An O atom (bonded to 2 In and 1 Ga at 1.88 to 2.32 Å) in amorphous In-Ga-O with In:Ga = 1:1 (undefected host, quenched structure no. 1) was studied in DFT (r2SCAN) (remark: such values missed their lab check; a learned potential made the glass), where its C_Q(¹⁷O) equals 4.77 MHz and its EFG asymmetry parameter η equals 0.33.
Within transition-state theory with Eckart tunneling on ωB97M-V//ωB97X-D3(BJ), the gas-phase protolysis MoO2Br2 + CH3CH(CH3)OH → MoO2(CH3CH(CH3)O)Br + HBr (remark: this method missed its lab check on rates) is found to have a log10 of the high-pressure-limit rate constant (cm³ molecule⁻¹ s⁻¹) at 100 °C of -18.9, a log10 of the high-pressure-limit rate constant (cm³ molecule⁻¹ s⁻¹) at 200 °C of -18.2, a log10 of the high-pressure-limit rate constant (cm³ molecule⁻¹ s⁻¹) at 300 °C of -17.8 and a log10 of the high-pressure-limit rate constant (cm³ molecule⁻¹ s⁻¹) at 400 °C of -17.4.
Within ωB97M-V//ωB97X-D3(BJ), the gas-phase dissociation InCl3(NMe3) → InCl2(NMe3) + Cl (remark: not checked against measurements) is found to have a 0 K bond dissociation energy of 4.12 eV.
Within binary-encounter-Bethe (BEB) theory on Hartree-Fock orbitals with an ωB97M-V threshold, gaseous SMe (name: methanethiyl radical) (remark: not checked against measurements) is found to have a total electron-impact ionization cross section Q_ion(70 eV) of 6.60 Å², a total electron-impact ionization cross section Q_ion(100 eV) of 6.26 Å², a total electron-impact ionization cross section Q_ion(200 eV) of 4.78 Å², a total electron-impact ionization cross section Q_ion(500 eV) of 2.72 Å² and a total electron-impact ionization cross section Q_ion(1000 eV) of 1.62 Å².
An oxygen divacancy (V_O–V_O) in hexagonal lanthanum oxide [P-3m1] (charge -2, spin 1, on the O site with 6 La at a mean 2.73 Å and the O site with 4 La at a mean 2.39 Å, about Cs symmetry, nucleus: La with 7 O at 2.35 to 2.80 Å, 5.36 Å from the atom with the most spin, mean of 2 alike) was studied in PBEsol on HSE06 geometries, where its atomic spin population (Voronoi partitioning) equals 0.031 electrons.
Ru on Hf's site in a stack of amorphous HfO2 between Ru(0001) electrodes (2.1 Å from the electrode's outer plane at interface 1, at a site bonded to 5 O + 3 Ru, 10.5×10¹³ per cm²) was studied in DFT (r2SCAN) (remark: one site in one model; includes another atom's leaving its site; includes a wider rearrangement of the stack; not checked against measurements), where its formation energy at the electrode's Fermi level (against hcp Ru and hcp Hf) equals 6.35 eV.
the gas-phase ion-pair formation e⁻ + ZrCl3(OtBu) → ZrCl3⁻ + OtBu⁺ (rearranged) + e⁻ was studied in ωB97M-V//ωB97X-D3(BJ) (remark: not checked against measurements; a ground state's spin is unsure), where its thermodynamic threshold energy at 0 K equals 9.54 eV.
the gas-phase reaction CuI2 → CuI + I was studied in PBE0-D3(BJ) (remark: spin-orbit coupling is treated only roughly), where its length of the Cu-I bond to the dissociating ligand before dissociation equals 2.361 Å, its cumulative Wiberg-Mayer bond order of the leaving ligand to the remaining fragment equals 0.71, its relaxed bond force constant k_relaxed for the bond that dissociates equals 172 N/m, its q_Bader(LG), reactant (LG = leaving group) equals -0.26 e and its electronic dissociation energy with fragments kept at their geometries in the reactant equals 190 kJ/mol.
gaseous BCl2(OPh) (name: dichloro(phenoxy)borane) was studied in B2GP-PLYP-D3(BJ)//ωB97X-D3(BJ) (remark: not checked against measurements), where its VIE equals 9.28 eV, its adiabatic ionization potential equals 8.85 eV, its adiabatic electron affinity (EA_a) equals 0.08 eV and its negative-ion vertical detachment energy equals 1.62 eV.
the product complex (PC) for the ligand exchange RhCl3(g) + Al(C2H5)3(g) → Rh(C2H5)Cl2(g) + Al(C2H5)2Cl(g) (total electron spin 0) was studied in ωB97X-D3(BJ), where its distance between the Rh and Cl atoms whose bond is broken in the reaction equals 2.72 Å, its Mayer bond order of the Rh–Cl bond broken in the reaction equals 0.28, its distance between the Al and C atoms whose bond is broken in the reaction equals 3.98 Å, its Mayer bond order of the Al–C bond broken in the reaction equals 0.00, its Rh–C separation for the bond created by the reaction equals 2.00 Å and its Mayer bond order of the Rh–C bond formed in the reaction equals 1.01.
The reaction O-H* + benzaldehyde → O-(benzaldehyde·H)* on amorphous SiO2 with 4.1 OH/nm² (1.45 nm² supercell, gas pressure 10 Pa) was studied in transition-state theory on HSE06-D3(BJ)//r²SCAN+rVV10 (remark: r2SCAN+rVV10 missed its lab check on sticking probabilities; one patch of a glass that a learned potential made; the slab has a lower form), where its Arrhenius activation energy for reaction from the adsorbed state (250 °C) equals 1.56 eV, its log k (base 10, k in s⁻¹) for the surface reaction from the adsorbed state at 250 °C equals -2.1, its lg(k_rev/s⁻¹), T = 250 °C equals 2.5 and its log10 of the forward rate per site in s⁻¹ at 250 °C, ignoring the reverse reaction equals -3.6.
Within RPBE on rescaled PBEsol geometries, the (322) surface of Mo [Im-3m] (unreconstructed, vicinal to (211)) (remark: not checked against measurements) is found to have a surface energy per unit area of 2.84 J/m². As measured, Mo (Im-3m) has a mean surface energy of 1.96 J/m² (solid at melting point).
A B-on-Ga substitution neighboring a Ga-site vacancy (B_Ga–V_Ga) in α-gallium nitride (charge -3, C1 symmetry, local vibrational mode: the 4th highest of 6 found about its light atoms, mostly of atoms other than the defect's B, in a phonon gap) was studied in DFT (r2SCAN) (remark: the defect has a further local mode, which wasn't calculated; further local modes may be missing), where its proportion of the vibrational mode's kinetic energy carried by an N neighbour 1.70 Å away from the B of the defect (greater share of 2 such neighbours) equals 0.34, its mode kinetic energy fraction on N at 1.70 Å from the defect B atom (lower value of 2 such neighbors) equals 0.27, its mode kinetic energy fraction on N at 1.73 Å from the defect's B equals 0.11, its fraction of the mode's kinetic energy localized on the defect's B atom equals 0.06 and its mode kinetic energy fraction on N at 1.51 Å from the defect's B equals 0.04.
The reaction BH2* → BH* + H* (decomposition of an adsorbed fragment; the group's H moves to a surface Si atom that is three or more bonds from its site, and its B atom bonds to a surface Si atom that is two bonds from its site) at the two atoms of one dimer (Si-BH2 and Ge-H) on otherwise clean Si(001)-2×1 (2.36 nm² cell) was studied in r²SCAN+rVV10 (remark: the starting surface may have a lower form), where its zero-point vibrational contribution to the energy of reaction equals -0.01 eV.
Within rev-vdW-DF2, N migration toward the interior of θ-CuAl2 at its Al-terminated (001) surface (5.5 nitrogen adatoms per square nanometer (4 per cell), all left on the surface but the most weakly bound, which moves from its best surface site to its best buried site no deeper than 2.15 Å) (remark: not checked against measurements; the saddle leads to a state with a displaced host atom) is found to have an overall energy barrier without zero-point correction of 1.67 eV, a ΔZPE‡ of -0.03 eV and a rate prefactor ν at 300 °C of 7.8e+12 s⁻¹.
Within transition-state theory on r²SCAN+rVV10 (no better than guessing on published processes), the initial uptake of tricarbonyl(trimethylenemethane)ruthenium after the inhibitor aniline (100 Pa; a full layer wherever it stays) on bare Ru(0001) versus amorphous Si3N4 with 4.3 F and 4.3 NH per nm² (precursor pressure of 10 Pa) (remark: this method missed its lab check on sticking probabilities; first steps on ideal surfaces, not a film's selectivity; one patch of a glass that a learned potential made; the limits are for a further step that takes 1 s or no time; the slab has a lower form; this approach missed its lab check on selectivity; uptake on Ru(0001) may be too high; uptake on fluorinated Si3N4 may be too low) is found to have a lower limit of log10 of the uptake rate on Ru(0001) over that on fluorinated Si3N4 (250 °C) of 12.9, a lower limit of log10 of the uptake rate on Ru(0001) over that on fluorinated Si3N4 (350 °C) of 11.6, a upper limit of log10 of the uptake rate on Ru(0001) over that on fluorinated Si3N4 (250 °C) of 15.1 and a upper limit of log10 of the uptake rate on Ru(0001) over that on fluorinated Si3N4 (350 °C) of 14.3.
Within binary-encounter-Bethe (BEB) theory on Hartree-Fock orbitals with an ωB97M-V threshold, gaseous Re(OH)3 (name: trihydroxorhenium) (remark: not checked against measurements; Hartree-Fock's electronic state may differ from DFT's) is found to have a total electron-impact ionization cross section Q_ion(8 eV) of 0.0177 Å², a total electron-impact ionization cross section Q_ion(10 eV) of 0.270 Å², a total electron-impact ionization cross section Q_ion(12 eV) of 0.702 Å², a total electron-impact ionization cross section Q_ion(15 eV) of 1.47 Å², a total electron-impact ionization cross section Q_ion(20 eV) of 3.33 Å² and a total electron-impact ionization cross section Q_ion(30 eV) of 6.40 Å².
the Σ75 (7-51)[11-2] symmetric tilt grain boundary in fcc Al was studied in DFT (r2SCAN), where its maximum interstitial hole radius (hole center to nearest nucleus) equals 1.99 Å.
Within r²SCAN+rVV10, a shorted capacitor of polar (Pca21) Hf0.5Zr0.5O2 (001) between Mo(110) electrodes (8 cation planes thick, ordered alloy, at -2% biaxial strain, bcc Mo strained to fit the film, abrupt single-domain model, polarization counted from cubic fluorite) (remark: not checked against measurements) is found to have a minimum principal strain of the electrode matched to the film (tensile positive) of -1.3 % and a maximum in-plane principal strain applied to the electrode to match the film (positive for tension) of 0.5 %.
An Y-on-Al substitution (Y_Al) in w-aluminum nitride (defect charge q = 0, n_def = 1 × 10^20 cm^-3, orientation-averaged) was studied in PBEsol (partly with r²SCAN force constants) + T-matrix and Boltzmann transport (remark: the same calculation in r2SCAN missed its lab check), where its phonon thermal conductivity at 300 K with the defect's mass mismatch but unchanged force constants equals 150 W m-1 K-1 and its κL (300 K, defect IFC perturbation only) equals 167 W m-1 K-1.
An O atom (bonded to 2 H, and to Cu of the surface) of intact adsorbed H2O on bare Cu(111) (coverage 1.14 per nm²) was studied in RPBE ΔSCF on r²SCAN+rVV10 geometries (remark: not checked against measurements), where its O 1s binding energy shift relative to O bonded to 2 H in gas-phase H2O, with the work function of the adsorbate-free surface added equals -2.14 eV.
Within scalar-relativistic r²SCAN, an isolated pair of neutral Kr and In atoms (lowest electronic state found, the interaction energy over the bare nuclei's repulsion) (remark: not checked against measurements) is found to have a screening function χ at an internuclear separation of 0.3 Å of 0.124, a screening function χ at an internuclear separation of 0.35 Å of 0.0985, a screening function χ at an internuclear separation of 0.4 Å of 0.0796, a screening function χ at an internuclear separation of 0.45 Å of 0.0630, a screening function χ at an internuclear separation of 0.5 Å of 0.0507 and a screening function χ at an internuclear separation of 0.6 Å of 0.0346.
Within PBEsol + non-self-consistent spin-orbit coupling on rescaled r²SCAN geometries, a free-standing 1.1 nm thick (111) film of Rh [Fm-3m] (5 atomic layers, 300 K, current along [1-21]) (remark: not checked against measurements; functionals differ widely on its moments) is found to have a ballistic Landauer conductance per width of 25.4 G₀/nm, a ballistic conductance per unit cross-sectional area of 1.81 ×10¹⁵ S/m², a conductance per unit cross section relative to bulk in the ballistic limit of 0.793 and a conductivity relative to bulk at the same constant relaxation time of 0.650.
Within r²SCAN molecular dynamics, one impact of a neutral 50 eV Ar atom on Si(100)-2×1 fully covered by H-Si-Si-H dimers (incident along the normal, on a line that passes 1.92 Å from Si 1.2 Å below the top and 0.14 Å from Si 2.5 Å below the top, slab at 0 K, depths below the host's highest atom, negative above it) (remark: one trajectory, not a mean) is found to have a slab kinetic energy at 0.8 fs of 0.00 eV, a slab kinetic energy at 5 fs of 0.00 eV, a slab kinetic energy at 9.2 fs of 0.00 eV, a slab kinetic energy at 13.4 fs of 0.01 eV, a slab kinetic energy at 17.7 fs of 0.03 eV and a slab kinetic energy at 22.1 fs of 0.31 eV.
Within LAK on r²SCAN geometries, an O atom (bonded to 4 In; 3.29 Å from the defect) at interstitial H (charge -1; as a hydroxyl; nearest metals Ga at 2.3 Å, In at 2.4 Å, In at 2.6 Å, Zn at 2.7 Å and In at 2.9 Å) in amorphous In-Ga-Zn-O (In:Ga:Zn = 2:1:2) (remark: such values missed their lab check; a learned potential made the glass; metals trap two of the electrons, and in HSE06 such forms are almost never as stable as charge +1) is found to have a C_Q(¹⁷O) of -1.31 MHz.
Within ωB97X-D3(BJ), gaseous TMCTS⁺ (doublet, cation of: 2,4,6,8-tetramethylcyclotetrasiloxane) is found to have a min. Hirshfeld spin pop., single CH3 unit of 0.00, a max Hirshfeld ρ_spin on one CH3 group of 0.65, a min. Hirshfeld spin pop., single SiH unit of 0.00, a max Hirshfeld ρ_spin on one SiH group of 0.21, a minimum Hirshfeld spin population on any O atom of 0.00 and a maximum Hirshfeld spin population on a single O atom of 0.07.
Within r²SCAN + Boltzmann transport, CsCl-type RuAl(110) surface with an annealed, randomly deposited O coverage of 15.9 nm⁻² (arithmetic mean, n = 2 samples, simulation cell 101 Å² in area) (remark: this method missed its lab check on pure metals) is found to have a 1 - p (0 for a specular surface) of 0.668, a surface-scattering contribution to the resistivity–thickness product per surface, thick-film limit, averaged over current directions of 7.29 μΩ cm nm, an excess resistivity × film thickness per surface, thick-film limit, for current flow along [001] of 3.67 μΩ cm nm and an excess resistivity × film thickness per surface, thick-film limit, for current flow along [1-10] of 10.89 μΩ cm nm.
Within ωB97M-V//ωB97X-D3(BJ), gaseous Ir(PF3) (name: (trifluorophosphine)iridium) is found to have a contribution of iridium 5d atomic orbitals to the molecular orbital that loses an electron on vertical ionization of 51 %, a contribution of iridium 6s atomic orbitals to the molecular orbital that loses an electron on vertical ionization of 43 % and a r.m.s. radius of the orbital that loses an electron on vertical ionisation of 1.5 Å.
monoclinic (P21/c) HfO2 with Mg on 3.12% of the cation sites and compensating vacancies on 1.56% of the O sites (clamped to the polar phase's (001) plane at 0% biaxial strain, in its own lowest orientation, one quasi-random Hf31MgO63 cell) was studied in DFT-PBEsol (remark: not checked against measurements), where its pseudocubic lattice parameter, shortest axis equals 5.015 Å, its middle pseudocubic lattice parameter equals 5.221 Å and its longest cell edge in the pseudocubic setting equals 5.262 Å.
Within DFT (r2SCAN), an O atom (bonded to 4 Ga; 3.08 Å from the defect) at an O vacancy holding two H (charge +2; as one H on metal and a hydroxyl; the missing O was bonded to 3 Ga; nearest metals Ga at 1.8 Å, Ga at 1.9 Å, Ga at 2.2 Å, Ga at 2.8 Å and Ga at 2.9 Å) in Ga2O3 with an amorphous structure (remark: not checked against measurements; a learned potential made the glass; without the cell's charged background, about 0.2 eV higher per unit of positive charge; with the core hole its sign may differ) is found to have an initial-state O 1s core-level binding energy shift relative to the O average in the defect-free film of 0.40 eV and an initial-state O 1s core-level binding energy shift relative to the same atom in the defect-free structure of 0.11 eV.
formation of the NH3⁺ fragment ion via e⁻ + Hf(NH3) → Hf + NH3⁺ + 2e⁻ in the gas phase was studied in r²SCAN-D4//ωB97X-D3(BJ) (remark: not checked against measurements; an atom's spin-orbit lowering may be too small), where its thermodynamic threshold energy at 0 K equals 10.65 eV.
Within r²SCAN+rVV10, the reaction Ru(EtCp)2 → C14H17Ru* + H* (by C-H scission; Ru(EtCp)2 = bis(ethylcyclopentadienyl)ruthenium) at a full inhibitor layer of butylamine (bound by BuNH2 → C4H10N* + ½ H2; 2.5 per nm²), less one molecule per cell, on clean (0001) facet of Ru (surface cell area 1.57 nm²) (remark: not checked against measurements; a higher saddle may lie on the way; an unconfirmed saddle; the inhibitors move aside, over an unknown barrier) is found to have an apparent activation energy relative to the separated reactants of -1.33 eV, an activation barrier from the adsorbed state of 0.24 eV and a change in transition-state energy on inhibition, inhibited minus uninhibited, most favourable site on each surface of 0.96 eV.